I4/mmm Na2HgO2(001) on P63/mmc InSe(0001)
functional: r2SCAN+rVV10 with HSE06 band edges
valence band offset Ev(Na2HgO2) − Ev(InSe): 0.617 eV
conduction band offset Ec(Na2HgO2) − Ec(InSe): 2.29 eV

strontium telluride (100) on Sr4As2O(001)
functional: r2SCAN+rVV10 with HSE06 band edges
valence band offset Ev(SrTe) − Ev(Sr4As2O): -0.214 eV
conduction band offset Ec(SrTe) − Ec(Sr4As2O): 0.235 eV

1L molybdenum diselenide supported on gold(110)
functional: r2SCAN+rVV10
unrelaxed separation energy per unit area: 0.819 J/m2
interlayer distance: 2.56 Å
WF of the contact: 5.01 eV
VL shift on addition of the two-dimensional layer: -0.636 eV

Pt3Ge(101)/BeO2H2(101) interface
functional: r2SCAN+rVV10
minimum interfacial distance: 1.90 Å
interface dipole potential: 1.20 eV

sodium bromide (110)/cuprous oxide (110) interface
functional: r2SCAN+rVV10
minimum interfacial distance: 2.25 Å
interface dipole potential: -1.06 eV

P42/mnm SnO2(110) on Cmcm Sr2Ta2O7(010), fit 2
functional: r2SCAN+rVV10
ideal work of separation (W_sep): 0.517 J/m2
minimum interfacial distance: 2.61 Å
interface dipole potential: -0.238 eV

platinum(110)/RbHgF3(110) interface, fit 2
functional: r2SCAN+rVV10
remark: this method failed a lab check: work of separation
ideal work of separation (W_sep): 1.34 J/m2

Co2FeSi(100) on top of tin(IV) fluoride (001)
functional: r2SCAN+rVV10 with HSE06 band edges
remark: this method failed a lab check: a barrier's change between two metals on one substrate
ΦBn: 0.0183 eV
ΦBp: 5.52 eV

NaLa2CuGa2Ta2O12 (space group P4_2/n, tetragonal)
functional: r2SCAN
formation enthalpy: -2.7 eV/atom

Fm-3m Co(100) on Fm-3m CaO(100)
functional: r2SCAN+rVV10 with HSE06 band edges
remark: this method failed a lab check: a barrier's change between two metals on one substrate
ΦBn: 2.17 eV
ΦBp: 3.14 eV

Ca3Pt on amorphous Al2O3
functional: r2SCAN
remark: a learned potential made the glass; this method failed a lab check: effective work function on HfO₂
EWF: 3.28 eV

platinum silicide (101)/dinickel silicide (101) interface, fit 2
functional: r2SCAN+rVV10
ideal work of separation (W_sep): 3.64 J/m2
minimum interfacial distance: 2.27 Å
CPD: 0.0891 eV

zirconium carbide (100)/tantalum hemicarbide (10-10) interface
functional: r2SCAN+rVV10
ideal work of separation (W_sep): 3.55 J/m2
minimum interfacial distance: 1.46 Å
CPD: -1.27 eV

potassium fluoride (100) on monoclinic gallium oxide (100)
functional: r2SCAN+rVV10 with HSE06 band edges
valence band offset Ev(KF) − Ev(Ga2O3): -1.88 eV
conduction band offset Ec(KF) − Ec(Ga2O3): 2.35 eV

cadmium fluoride (110)/cubic copper(I) iodide (110) interface
functional: r2SCAN+rVV10
ideal work of separation (W_sep): 0.306 J/m2
minimum interfacial distance: 2.08 Å
interface dipole potential: -0.693 eV

tungsten disilicide (101)/zinc orthostannate (100) [spinel (110)] interface
functional: r2SCAN+rVV10
remark: this method failed a lab check: work of separation
ideal work of separation (W_sep): 2.20 J/m2

magnesium oxide (100) on silicon(100)
functional: r2SCAN+rVV10 with HSE06 band edges
valence band offset Ev(MgO) − Ev(Si): -3.72 eV
conduction band offset Ec(MgO) − Ec(Si): 1.86 eV

Sc2Bi (space group P4/nmm, tetragonal)
functional: r2SCAN+rVV10
remark: the magnetic order is undecided
net magnetization: 0.2 Bohr magnetons per atom

junction between InxGa1−xAs (x = 0.5) and In0.75Ga0.25As0.5P0.5 grown on InP(001)
functional: HSE06 with spin–orbit coupling
conduction band offset Ec(In0.75Ga0.25As0.5P0.5) − Ec(In0.5Ga0.5As): 0.110 eV
valence band offset Ev(In0.5Ga0.5As) − Ev(In0.75Ga0.25As0.5P0.5): 0.198 eV
computed band gap of In0.5Ga0.5As: 0.652 eV
computed band gap of In0.75Ga0.25As0.5P0.5: 0.960 eV

junction between germanium and In0.0625Ga0.9375P0.3125Sb0.6875 grown on In0.75Al0.25P(110)
functional: HSE06 with spin–orbit coupling
remark: this method failed a lab check: barrier for electrons
conduction band offset Ec(In0.0625Ga0.9375P0.3125Sb0.6875) − Ec(Ge): 0.466 eV

Fd-3m TiW(100) [bcc (100)] on P3221 SiO2(01-11)
functional: r2SCAN+rVV10
minimum interfacial distance: 1.95 Å

I41/amd MoB(001) on Pmc21 AlGaN2(010) [wurtzite (10-10)]
functional: r2SCAN+rVV10 with HSE06 band edges
remark: this method failed a lab check: a barrier's change between two metals on one substrate
ΦBn: 2.06 eV
ΦBp: 2.33 eV

monoclinic alumina(100)/silver aluminum sulfide (101) interface
functional: r2SCAN+rVV10
ideal work of separation (W_sep): 0.670 J/m2
minimum interfacial distance: 1.84 Å
interface dipole potential: -1.76 eV

scandium fluoride (110)/hexagonal molybdenum disulfide (0001) interface
functional: r2SCAN+rVV10
ideal work of separation (W_sep): 0.133 J/m2
minimum interfacial distance: 3.04 Å
interface dipole potential: 0.0276 eV